First-principles data

ordered Zr0.5Ti0.5Si (#31), germanium incorporated on the silicon sublattice (GeSi) (next to 2 Si, 4 Ti and 3 Zr), 1-in-16 replacement by PBE -> cell length a 3.734 Å, b 6.780 Å, lattice parameter c 5.191 Å, average distance from the dopant site to its 9 nearest neighbors 2.691 Å, change in average atomic volume 0.463 %
ordered Hf0.5Zr0.25Ti0.25N (#10) by r²SCAN -> cell length a 5.482 Å, b 3.173 Å, lattice parameter c 5.484 Å, lattice parameter β (conventional cell) 109.6 °
ordered InP0.25As0.75 (#121) by PBE -> cell length a 6.131 Å, lattice parameter c 12.26 Å
Al2InP3 (#156) by PBE -> cell length a 3.995 Å, lattice parameter c 9.807 Å
Ta2WMoS8 (Pmm2) by PBE+D3(BJ) -> cell length a 3.233 Å, b 11.96 Å, lattice parameter c 5.608 Å
ordered Ga0.4Al0.6As0.8Sb0.2 (#160) by PBEsol -> cell length a 4.078 Å, lattice parameter c 49.90 Å, mass per unit volume 4.448 g cm⁻³, mean NN distance 2.473 Å, minimum distance between any two atoms 2.448 Å
Ta2SiS2 (R-3m) by PBE+D3(BJ) -> cell length a 3.503 Å, lattice parameter c 25.66 Å, mass per unit volume 8.295 g cm⁻³, mean NN distance 2.500 Å, average interlayer spacing 8.553 Å
O9Pb3TiZr2 (#6) by PBEsol -> cell length a 4.212 Å, b 4.055 Å, lattice parameter c 12.18 Å, lattice parameter β (conventional cell) 91.12 °
silicon (Si), substitutional boron (BSi), 1-in-32 replacement by PBEsol -> cell length a 5.386 Å, average distance from the dopant site to its 4 nearest neighbors 2.056 Å, change in average atomic volume -2.960 %
ordered TiSi0.5Ge0.5 (#11) by PBEsol -> cell length a 5.022 Å, b 3.633 Å, lattice parameter c 13.41 Å
ditantalum silicide (Ta2Si) (#140) by r²SCAN -> cell length a 6.175 Å, lattice parameter c 5.048 Å [experiment: a = 6.157 Å (tetragonal)]
Ge2SeTe (Cm), Bi substituting for Te, under -1% of biaxial strain in the (010) plane ({11-20} on the underlying hexagonal axes), 25% Bi by PBEsol -> cell length a 7.115 Å, b 4.045 Å, lattice parameter c 6.908 Å, average distance from the dopant site to its 6 nearest neighbors 2.914 Å, change in average atomic volume -0.278 %
GeSb2Se2Te2 (#160) by r2SCAN+rVV10 -> cell length a 4.125 Å, lattice parameter c 40.56 Å
Hf2S3Se3Ti (#156), phosphorus incorporated on the sulfur sublattice (PS) (site 2 of 3), doped with 16.7% phosphorus by PBE+D3(BJ) -> cell length a 3.570 Å, lattice parameter c 17.41 Å, average distance from the dopant site to its 3 nearest neighbors 2.609 Å, change in average atomic volume -1.559 %
Pt2GeSi (P21/m) by PBEsol -> cell length a 5.650 Å, b 3.640 Å, lattice parameter c 6.031 Å, mass per unit volume 13.14 g cm⁻³, mean NN distance 2.439 Å, lattice parameter β (conventional cell) 90.32 °
CInScTa (#187), lead incorporated on the indium sublattice (PbIn) (next to 6 In and 6 Sc), doped with 25% lead by PBE -> cell length a 3.248 Å, lattice parameter c 14.77 Å, average distance from the dopant site to its 12 nearest neighbors 3.219 Å, change in average atomic volume 0.473 %
CsHgSb (#194) by r²SCAN -> cell length a 4.897 Å, lattice parameter c 11.80 Å
Ge3Si (P-6m2), In substituting for Si, 1 in 8 by r²SCAN -> cell length a 3.978 Å, lattice parameter c 13.09 Å, average distance from the dopant site to its 4 nearest neighbors 2.555 Å, change in average atomic volume 1.904 %
ordered Si0.5Ge0.25Sn0.25 (#156), lead incorporated on the tin sublattice (PbSn), 1-in-9 replacement by PBEsol -> cell length a 4.072 Å, lattice parameter c 6.734 Å, average distance from the dopant site to its 4 nearest neighbors 2.616 Å, change in average atomic volume 0.463 %
indium bismuthide (InBi), thin (100)-oriented layer, slab thickness of about 12 Å by PBEsol -> cell length a 4.863 Å, b 4.889 Å, mean NN distance 3.098 Å, vertical height h between the lowest and highest atoms 9.683 Å
ThGeSe (I4/mmm), Ga substituting for Ge, 1 in 10 by r²SCAN -> cell length a 4.060 Å, lattice parameter c 17.67 Å, average distance from the dopant site to its 8 nearest neighbors 2.983 Å, change in average atomic volume 0.099 %
willemite-II silicon nitride, carbon incorporated on the nitrogen sublattice (CN), doped with 6.25% carbon by PBEsol -> cell length a 6.499 Å, average distance from the dopant site to its 3 nearest neighbors 1.825 Å, change in average atomic volume 1.177 %
GePdPtSi (#31), bismuth incorporated on the silicon sublattice (BiSi), doped with 12.5% bismuth by PBEsol -> cell length a 3.609 Å, b 5.743 Å, lattice parameter c 6.135 Å, average distance from the dopant site to its 8 nearest neighbors 2.813 Å, change in average atomic volume 3.337 %
ordered Hg0.5Zn0.5S0.5Te0.5 (#160) by PBE -> cell length a 4.289 Å, lattice parameter c 42.49 Å
Si3C2Ge (I-4m2) by r²SCAN -> cell length a 3.302 Å, lattice parameter c 14.56 Å
Cd3ZnSe4 (P-43m), Ag substituting for Zn, 1 in 4 by PBEsol -> cell length a 5.989 Å, average distance from the dopant site to its 4 nearest neighbors 2.579 Å, change in average atomic volume 0.703 %
niobium phosphide (NbP) (#109), titanium incorporated on the niobium sublattice (TiNb), 1-in-18 replacement by PBE -> cell length a 3.340 Å, lattice parameter c 11.43 Å, average distance from the dopant site to its 6 nearest neighbors 2.525 Å, change in average atomic volume -0.144 %
romarchite (stannous oxide) by PBE+D3(BJ) -> cell length a 3.838 Å, lattice parameter c 4.748 Å [experiment: a = 3.796 Å (litharge type (B10))]
fcc technetium by PBE -> cell length a 3.868 Å, mass per unit volume 11.23 g cm⁻³, mean NN distance 2.735 Å, minimum distance between any two atoms 2.735 Å [experiment: Tc (hexagonal, P63/mmc): density 11.5 g/cm³ (293.15 K)]
L10 MnGa (P4/mmm) by PBE -> cell length a 2.717 Å, lattice parameter c 3.656 Å, mass per unit volume 7.673 g cm⁻³, mean NN distance 2.652 Å, minimum distance between any two atoms 2.652 Å
WMo3S4Se4 (P3m1), As substituting for S (site 2 of 4), 25% As by PBE+D3(BJ) -> cell length a 3.211 Å, lattice parameter c 24.91 Å, average distance from the dopant site to its 3 nearest neighbors 2.573 Å, change in average atomic volume 0.286 %
cubic magnesium stannide by PBE -> cell length a 6.802 Å [experiment: a = 6.77 Å (fluorite type)]